Simulation summary

compound  space group  case  theory  remark  result
hexagonal Sb₂SnTi₆  #189  -  PET-OMAD-S (machine-learned potential)  -  elastic constant C44 55.23 GPa; Poisson's ratio (Hill average) 0.360; longitudinal speed of sound in a polycrystal 4.949 km/s; transverse speed of sound in a polycrystal 2.312 km/s; elastic Debye temperature 293.4 K
orthorhombic ClCr₂ISe₂  #25  two-dimensional (2D) nanosheet, number of layers: 1  r2SCAN+rVV10  -  net moment 1.0 μB/atom
Sr5InGa5  P-6m2  Ca substituting for Sr (5-fold site), 1 in 15  SevenNet-l3i5 (machine-learned potential)  -  substitution energy -0.1 eV
trigonal Co₉Ir₅  #156  point defect Au_Ir (site 3 of 5), 20% Au-doped  HSE12s  doubtful: the cell isn't fully relaxed  density of states within about 0.4 eV of the Fermi level 0.306 states/eV per atom; spin polarisation near the Fermi level -8.21 %; net spin moment of the cell 22.73 μB; largest spin moment on one atom 2.607 μB
LiO₆Si₂Ti pyroxene  -  (001) surface plane, t_film = 7.4 Å  DFT-r2SCAN  -  surface energy 1.7 J/m2
rhombohedral Mo₃V₄  #166  (0001) surface plane, t_film = 18.6 Å  r2SCAN+SOC  -  surface energy 3.1 J/m2
VIr2Co  P4/mmm  Nb substituting for V, 1 in 8  DFT-PBEsol  -  substitution energy -0.1 eV
orthorhombic CdMgSSe  #31  -  DFT-r2SCAN  -  energy of formation -1.2 eV/atom
zircon-type CrO₄Pr  -  (110) surface plane, t_film = 10.2 Å  DFT-PBEsol  -  calculated band gap 0.0 eV
AuCu3-type YTl3  Pm-3m  (111) surface, 5.4 Å film  sX-LDA  -  work function 3.7 eV
monoclinic Ag₃F₈Zn₂  #12  -  WC  -  density of states within about 0.4 eV of the Fermi level 0.407 states/eV per atom
B2 VRu  Pm-3m  Au substituting for V, 1 in 16  SevenNet-0 (machine-learned potential)  -  substitution energy 1.1 eV
orthorhombic ClScSe  #59  two-dimensional (2D) nanosheet, thickness of 2 layers  rVV10  -  calculated band gap 1.3 eV
tetragonal Co₄Hf₅Zn  #123  (110) surface plane, t_film = 4.4 Å  DFT-r2SCAN  -  density of states within about 0.2 eV of the Fermi level 0.635 states/eV per atom; spin polarisation near the Fermi level -5.93 %; largest spin moment on one atom 0.956 μB
AgGaS2  Pna21  (010) surface, 4.0 Å film  r2SCAN+D3(BJ)-ATM  -  surface energy 0.5 J/m2
tetragonal GaHfRh₂  #139  point defect Ru_Rh, sublattice concentration 1/16  BEEF-vdW  -  density of states within about 0.4 eV of the Fermi level 0.299 states/eV per atom
β-cristobalite O₂Si  #122  point defect Be_Si, sublattice concentration 1/16  DFT-HSE06  -  substitution energy 7.2 eV
InI2  Pnna  (001) surface, 11.0 Å film  AM05  -  electron affinity 3.9 eV
monoclinic Ag₃As₂O₈Sc  #12  point defect N_O (site 1 of 3), sublattice concentration 1/16  DFT-r2SCAN  -  net spin moment of the cell 1 μB; largest spin moment on one atom 0.633 μB
hexagonal Sn₂V  #181  (0001) surface plane, t_film = 7.3 Å  HSEsol  doubtful: it includes the strain energy of another functional's geometry  surface energy 0.6 J/m2
tetragonal AgPRuSr  #129  (100) surface plane, t_film = 6.0 Å  DFT-r2SCAN  -  density of states within about 0.2 eV of the Fermi level 0.543 states/eV per atom
cubic BaSi₂  #212  point defect Se_Si, sublattice concentration 1/32  DFT-r2SCAN  doubtful: it includes the strain energy of another functional's geometry  substitution energy -0.6 eV
monoclinic In₂La₃Ni₄  #12  -  DFT-PBEsol  -  mean distance from In to its 5 nearest neighbours 2.627 Å
InSn  I41/amd  (110) surface, 6.9 Å film  DFT-r2SCAN  -  mean distance to the nearest neighbour 3.146 Å; distance between the film's outermost nuclei 5.287 Å; shortest distance between two atoms 3.084 Å
orthorhombic AlY  #63  (001) surface plane, t_film = 4.4 Å  HSE12+SOC  doubtful: it includes the strain energy of another functional's geometry  surface energy 1.3 J/m2
tetragonal B₂Mo₃  #127  point defect Sc_Mo (6-fold site), sublattice concentration 1/18  DFT-r2SCAN  -  density of states within about 0.4 eV of the Fermi level 0.461 states/eV per atom
rhombohedral CaCl₃Rb  #161  (11-20) surface plane, t_film = 11.3 Å  DFT-PBEsol  -  ionization energy 7.1 eV
rhombohedral Ba₂LaO₆Ru  #148  point defect F_O, sublattice concentration 1/18  r2SCAN+D3(BJ)  not the ground state; doubtful: it includes the strain energy of another functional's geometry  substitution energy -1.2 eV
pyrite-type MgO₂  -  point defect B_O, sublattice concentration 1/32  BLYP  -  net spin moment of the cell 1 μB; largest spin moment on one atom 0.128 μB
tetragonal As₂CuPd₇  #139  point defect Ge_As, sublattice concentration 1/6  r2SCAN+SOC  -  density of states within about 0.4 eV of the Fermi level 0.448 states/eV per atom
trigonal Cu₃Ni₆SbSn₂  #164  -  DFT (LDA)  doubtful: it includes the strain energy of another functional's geometry  energy of formation -0.2 eV/atom
monoclinic Ca₃Ga₂Ge₄  #12  point defect In_Ge (next to 1 Ga and 2 Ge), sublattice concentration 1/12  DFT-r2SCAN  -  density of states within about 0.4 eV of the Fermi level 0.194 states/eV per atom